Relaxed structures from a DFT study of these cases:
- bulk polar (Pca21) Hf0.5Zr0.5O2; ordered alloy, stress-free
- bulk CsCl-type RuAl; stress-free
- a shorted capacitor of polar (Pca21) Hf0.5Zr0.5O2 (001) between RuAl(110) electrodes; 8 cation planes thick, ordered alloy, CsCl-type RuAl strained to fit the film, abrupt single-domain model

They can include metastable forms, forms that only their symmetry keeps from distorting, and reference structures, such as a clean host or a free molecule. Many lattices were held, and may come from another functional. Learned potentials proposed many of the starting structures, and made any amorphous part.

A periodic stack of film and electrode (30 Al, 3 F, 24 Hf, 96 O, 30 Ru and 24 Zr atoms), relaxed in r2SCAN+rVV10 with its third lattice vector free:
207
Lattice="5.2453 0 0 0.0046 15.1053 0 -0.1546 6.0929 31.2119" pbc="T T T"
Zr 2.496 7.694 0.022
Zr 2.455 12.63 0.027
Hf 5.001 15.032 0.13
O 3.389 10.986 0.647
O 0.754 1.613 0.701
O 3.496 6.045 0.693
O 0.804 6.67 0.665
O 0.728 11.665 0.708
O 3.35 0.964 0.753
O 4.071 3.572 1.178
O 1.43 4.051 1.156
O 4.05 8.656 1.224
O 1.363 14.06 1.172
O 1.389 9.043 1.275
O 4.003 13.603 1.286
Hf 0.194 2.622 2.479
Zr 2.847 4.995 2.472
Hf 0.201 7.655 2.507
Zr 2.815 10.001 2.539
Hf 0.18 12.677 2.536
Zr 2.781 15.043 2.542
O 4.576 0.916 3.19
O 1.935 1.649 3.2
O 4.599 5.96 3.209
O 1.964 6.694 3.17
O 4.584 10.985 3.217
O 1.964 11.731 3.172
O 3.885 3.596 3.728
O 1.247 4.004 3.724
O 3.892 8.619 3.76
O 1.244 9.029 3.778
O 3.877 13.669 3.783
O 1.229 14.064 3.752
Zr 2.474 2.629 5.031
Hf 5.106 4.949 5.022
Hf 5.092 15.034 5.043
Zr 2.477 7.642 5.052
Hf 5.1 9.979 5.054
Zr 2.479 12.681 5.058
O 0.701 1.636 5.719
O 3.337 5.917 5.686
O 0.704 6.662 5.717
O 3.324 10.948 5.69
O 0.695 11.704 5.711
O 3.329 15.997 5.686
O 4.047 3.58 6.278
O 1.401 3.998 6.279
O 4.042 8.61 6.297
O 1.398 9.027 6.299
O 4.044 13.655 6.299
O 1.398 14.067 6.287
Hf 0.191 2.63 7.557
Zr 2.817 4.968 7.563
Hf 0.195 7.661 7.568
Zr 2.813 10.001 7.58
Hf 0.192 12.701 7.567
Zr 2.813 15.04 7.57
O 1.958 1.667 8.212
O 4.592 5.944 8.232
O 1.968 6.702 8.205
O 4.597 10.977 8.225
O 1.969 11.743 8.199
O 4.592 16.02 8.231
O 3.89 3.586 8.811
O 1.246 4.005 8.817
O 3.896 8.619 8.824
O 1.249 9.039 8.822
O 3.892 13.66 8.819
O 1.249 14.077 8.821
Zr 2.469 2.62 10.093
Hf 5.091 4.955 10.083
Zr 2.474 7.651 10.098
Hf 5.095 9.994 10.089
Zr 2.472 12.687 10.099
Hf 5.094 15.03 10.084
O 3.316 5.906 10.72
O 0.683 6.685 10.731
O 3.309 10.937 10.702
O 0.679 11.731 10.724
O 3.32 15.986 10.724
O 0.692 16.753 10.75
O 4.035 3.576 11.342
O 1.39 9.041 11.341
O 4.038 13.653 11.343
O 1.388 4.003 11.358
O 4.032 8.614 11.354
O 1.386 14.081 11.355
Hf 0.197 2.634 12.611
Zr 2.827 4.954 12.62
Hf 0.196 7.661 12.598
Zr 2.818 10.003 12.618
Hf 0.202 12.711 12.607
Zr 2.819 15.036 12.616
O 4.625 5.908 13.229
O 2 6.734 13.176
O 4.64 10.938 13.188
O 2.012 11.791 13.152
O 1.987 16.793 13.225
O 4.618 15.995 13.25
O 3.912 3.562 13.863
O 1.262 4.011 13.915
O 3.927 8.593 13.888
O 1.261 9.051 13.856
O 3.911 13.644 13.86
O 1.279 14.089 13.908
Hf 5.071 4.95 15.121
Zr 2.462 7.621 15.079
Hf 5.071 10.019 15.081
Zr 2.477 12.655 15.099
Hf 5.078 15.049 15.117
Zr 2.468 17.698 15.142
O 3.211 10.805 15.507
O 3.234 5.828 15.596
O 0.642 6.751 15.626
O 0.615 11.824 15.568
O 3.292 15.952 15.702
O 0.67 16.78 15.737
O 3.979 3.545 16.381
O 1.347 9.045 16.366
O 4.001 13.62 16.373
O 1.334 4.012 16.535
O 3.99 8.551 16.51
O 1.335 14.113 16.524
Hf 0.203 12.764 17.55
Zr 2.818 4.952 17.584
Hf 0.317 7.691 17.614
Zr 2.793 9.822 17.625
F 4.665 10.871 17.555
F 2.123 11.804 17.625
F 4.794 5.78 17.66
Zr 2.879 14.995 17.742
Hf 0.162 17.705 17.673
O 2.137 6.84 17.943
O 4.589 15.958 18.177
O 1.902 16.741 18.254
O 1.006 9.322 18.808
O 3.97 13.433 18.852
O 4.054 18.772 18.885
Ru 2.306 6.426 20.081
Ru 4.242 9.106 20.113
Al 1.594 16.438 20.096
Ru 2.289 13.909 20.234
Ru 0.607 18.951 20.248
Ru 0.541 11.321 20.339
Al 5.018 13.864 20.331
Ru 4.224 16.415 20.256
Al 3.124 4.037 20.373
Al 4.941 6.455 20.381
Al 1.737 8.851 20.392
Al 3.154 11.446 20.453
Ru 2.393 17.683 22.195
Al 1.496 5.166 22.295
Ru 4.108 5.171 22.323
Ru 0.66 7.673 22.336
Al 3.294 7.672 22.253
Al 1.458 12.672 22.345
Ru 0.632 15.225 22.254
Al 3.251 15.174 22.272
Al 5.005 17.748 22.321
Ru 2.386 10.156 22.384
Al 5 10.163 22.414
Ru 4.12 12.682 22.37
Ru 2.412 6.399 24.348
Al 3.243 18.939 24.348
Al 5.031 6.393 24.374
Al 1.506 8.916 24.407
Ru 4.118 8.886 24.382
Ru 0.64 11.431 24.432
Al 3.254 11.434 24.431
Ru 2.375 13.958 24.352
Al 5.011 13.962 24.411
Ru 4.124 16.449 24.356
Al 1.506 16.473 24.373
Ru 0.64 18.983 24.359
Al 1.56 5.162 26.393
Ru 0.647 7.643 26.413
Al 4.973 10.119 26.424
Al 3.254 15.186 26.377
Al 5.026 17.714 26.431
Ru 4.175 20.225 26.419
Al 3.259 7.644 26.458
Ru 2.383 10.178 26.479
Al 1.504 12.725 26.461
Ru 4.102 12.671 26.523
Ru 0.608 15.199 26.497
Ru 2.405 17.724 26.469
Al 4.91 6.529 28.311
Al 1.576 8.783 28.336
Ru 2.381 6.301 28.543
Ru 0.492 11.382 28.483
Al 5.063 13.804 28.519
Ru 2.365 14.06 28.518
Al 1.327 16.503 28.542
Ru 3.974 16.491 28.482
Ru 0.888 18.941 28.473
Al 3.517 18.996 28.492
Ru 4.153 8.997 28.571
Al 3.075 11.497 28.581
O 0.632 20.85 29.646
O 0.752 9.563 29.813
O 4.043 14.661 29.8
O 3.276 10.31 30.014
O 1.394 15.348 30.007
O 3.394 20.094 30.029
Hf 4.996 11.065 31.142
Zr 2.355 8.74 31.179
Hf 4.98 16.065 31.205

A periodic stack of film and electrode (30 Al, 3 F, 24 Hf, 96 O, 30 Ru and 24 Zr atoms), relaxed in r2SCAN+rVV10 with its third lattice vector free:
207
Lattice="5.2453 0 0 0.0046 15.1053 0 -1.1641 -2.0717 31.2717" pbc="T T T"
Zr 2.569 2.684 0.081
Hf 5.069 4.896 0.147
O 3.462 0.939 0.603
O 0.701 11.596 0.606
O 0.79 1.573 0.744
O 3.367 10.97 0.705
O 3.4 5.917 0.804
O 0.802 6.551 0.827
O 4.081 13.65 0.964
O 1.412 14.05 1.136
O 4.051 8.545 1.179
O 1.378 8.993 1.209
O 4.058 3.532 1.342
O 1.414 3.953 1.313
Zr 2.808 -0.064 2.407
Hf 0.146 12.655 2.4
Hf 0.193 7.633 2.517
Zr 2.8 9.974 2.473
Hf 0.227 2.579 2.581
Zr 2.812 4.989 2.605
O 1.906 11.696 3.098
O 4.576 0.89 3.183
O 1.984 1.608 3.204
O 4.559 10.988 3.192
O 4.59 5.939 3.282
O 1.935 6.663 3.278
O 3.848 13.641 3.615
O 3.872 8.608 3.742
O 1.205 14.028 3.67
O 3.896 3.569 3.823
O 1.249 3.96 3.828
O 1.231 9.014 3.76
Hf -0.14 -0.109 4.981
Hf -0.163 9.972 5.013
Zr 2.463 12.653 4.953
Zr 2.491 2.598 5.085
Hf -0.143 4.937 5.09
Zr 2.474 7.645 5.07
O 3.349 0.869 5.688
O 0.705 1.592 5.726
O 3.334 5.91 5.748
O 3.313 10.938 5.662
O 0.704 11.677 5.672
O 0.713 6.638 5.779
O 4.053 13.622 6.205
O 1.416 14.034 6.216
O 4.047 3.563 6.342
O 1.407 3.962 6.343
O 4.046 8.603 6.292
O 1.39 9.015 6.298
Zr 2.805 -0.092 7.521
Hf 0.189 12.668 7.5
Hf 0.2 2.607 7.585
Zr 2.817 4.957 7.609
Hf 0.188 7.647 7.579
Zr 2.813 9.984 7.558
O 4.579 0.902 8.23
O 1.957 1.628 8.25
O 4.592 10.959 8.204
O 1.961 11.718 8.161
O 4.589 5.932 8.286
O 1.954 6.676 8.254
O 1.238 14.049 8.743
O 3.885 8.601 8.825
O 1.245 9.02 8.829
O 3.886 13.642 8.757
O 3.894 3.569 8.866
O 1.244 3.975 8.874
Hf -0.131 -0.098 10.032
Zr 2.483 12.647 10.033
Zr 2.473 2.62 10.126
Hf -0.156 4.942 10.129
Zr 2.462 7.64 10.115
Hf -0.168 9.963 10.08
O 3.357 0.893 10.723
O 3.298 10.908 10.68
O 0.666 11.711 10.659
O 0.72 1.591 10.839
O 3.313 5.893 10.775
O 0.684 6.662 10.777
O 1.416 14.045 11.246
O 4.057 13.658 11.285
O 4.045 3.562 11.413
O 1.396 3.988 11.416
O 4.016 8.586 11.362
O 1.373 9.024 11.362
Zr 2.782 -0.059 12.524
Hf 0.185 12.638 12.515
Hf 0.186 7.661 12.626
Zr 2.821 9.971 12.635
Hf 0.226 2.627 12.662
Zr 2.832 4.974 12.67
O 4.622 10.903 13.146
O 2.007 11.776 13.052
O 1.975 6.715 13.234
O 2.002 1.672 13.306
O 4.628 5.9 13.298
O 4.542 0.951 13.366
O 1.233 14.078 13.724
O 3.865 13.664 13.796
O 3.921 8.566 13.908
O 1.235 9.036 13.906
O 3.945 3.556 13.971
O 1.29 4.001 13.997
Hf -0.168 -0.192 15.03
Zr 2.44 12.624 14.991
Zr 2.499 2.689 15.212
Hf -0.211 4.977 15.215
Zr 2.434 7.666 15.15
Hf -0.205 9.972 15.174
O 3.136 10.785 15.416
O 0.546 11.817 15.401
O 3.263 5.903 15.705
O 1.005 1.39 15.75
O 0.686 6.655 15.801
O 3.766 1.134 16.239
O 1.344 13.989 16.166
O 3.941 13.67 16.34
O 3.878 8.527 16.476
O 1.298 9.036 16.451
O 3.916 3.665 16.583
O 1.236 3.889 16.559
Hf 0.022 2.309 17.344
Hf 0.187 12.636 17.422
Zr 2.584 -0.127 17.546
Zr 2.782 10.141 17.518
O -0.48 10.692 17.528
Hf 0.114 7.679 17.609
O 2.122 12.043 17.661
Zr 2.649 5.028 17.795
O 1.878 1.749 18.253
O -0.605 5.777 18.257
O 1.928 6.926 18.28
O 0.619 -0.635 18.44
Ru 3.966 -0.531 19.721
Ru 0.38 9.548 19.747
Al 2.976 1.887 19.797
Al -0.286 4.591 19.843
Ru 2.166 11.883 19.825
Ru 0.291 2.17 19.904
Ru 3.872 6.977 19.91
Al 1.378 -0.748 20.096
Al 1.328 7.108 20.099
Ru 2.314 4.44 20.192
Al 3.02 9.496 20.235
Al -0.497 12.007 20.2
Al -0.493 0.71 21.917
Ru 2.143 0.711 21.915
Ru 3.854 3.261 21.924
Al 3.046 13.29 21.927
Ru 0.412 5.774 21.992
Al -0.455 8.294 21.981
Al 1.236 10.741 22.015
Al 1.192 3.226 22.109
Al 3.06 5.864 22.15
Ru 2.153 8.273 22.107
Ru 3.862 10.792 22.145
Ru 0.433 13.27 22.085
Ru 3.891 -0.576 23.979
Ru 0.358 1.931 24.003
Al 3.015 1.985 24.028
Al 1.295 -0.529 24.061
Al -0.476 4.503 24.125
Ru 2.154 4.519 24.121
Ru 3.969 7.078 24.129
Ru 0.386 9.516 24.119
Ru 2.154 12.043 24.076
Al 1.304 7 24.16
Al 2.993 9.512 24.214
Al -0.465 12.027 24.153
Al -0.502 0.581 25.966
Al 1.255 3.084 25.961
Ru 2.154 0.696 26.107
Al 3.206 5.858 26.083
Al 1.281 10.819 26.134
Al 3.023 13.31 26.143
Al -0.461 8.331 26.248
Ru 3.894 10.819 26.236
Ru 0.407 13.292 26.169
Ru 3.887 3.201 26.287
Ru 2.108 8.259 26.312
Ru 0.51 5.807 26.383
Ru 2.006 4.487 27.788
Ru 0.121 1.898 27.896
Al 1.437 -0.648 28.052
Ru 3.946 -0.405 28.184
Al 2.677 1.924 28.247
Al 3.247 9.456 28.162
Al -0.643 12.22 28.187
Ru 3.844 6.984 28.26
Ru 0.51 9.763 28.299
Ru 2.103 12.009 28.28
Al -0.56 4.529 28.402
Al 1.131 7.293 28.581
O 0.903 4.464 29.527
O 2.309 10.218 29.488
F 0.754 -0.63 29.744
F 3.617 4.173 29.852
O 2.398 6.993 29.917
O -0.028 11.734 29.851
O -0.111 6.741 29.968
O 2.683 1.649 30.061
F 0.052 1.851 30.143
Zr 1.277 5.515 31.203
Hf 3.893 7.8 31.208
Zr 1.225 10.501 31.201
Hf 4.042 12.99 31.168
